{"formula": "amorphous oxide of Ga and Zn in the atomic ratio 5:1", "case": "O atom (bonded to 2 Ga and 1 Zn; 3.58 Å from the defect) at an O vacancy (charge 0; the missing O was bonded to 3 Ga; nearest metals Ga at 1.5 Å, Ga at 1.7 Å, Ga at 2.4 Å, Ga at 3.1 Å and Ga at 3.4 Å)", "xc": "r2SCAN", "remark": "not checked against measurements; a learned potential made the glass; with the core hole its sign may differ", "O 1s BE shift (initial state only) vs. mean O BE of the defect-free film [eV]": -0.09, "O 1s binding energy shift in the initial-state approximation, relative to the same atom without the defect [eV]": 0.01}
{"formula": "amorphous Ga-Zn oxide (Ga:Zn = 2:1)", "case": "O atom (bonded to 2 Ga and 1 Zn; 3.93 Å from the defect) at interstitial H (charge -1; as a hydroxyl; nearest metals Zn at 2.4 Å, Ga at 2.4 Å, Ga at 2.4 Å, Zn at 2.5 Å and Ga at 2.6 Å)", "xc": "r2SCAN", "remark": "not checked against measurements; a learned potential made the glass; metals trap two of the electrons; includes a lasting rearrangement of the glass; without the cell's charged background, about 0.2 eV higher per unit of positive charge; with the core hole its sign may differ", "O 1s BE shift (initial state only) vs. mean O BE of the defect-free film [eV]": -0.37, "O 1s binding energy shift in the initial-state approximation, relative to the same atom without the defect [eV]": 0.06}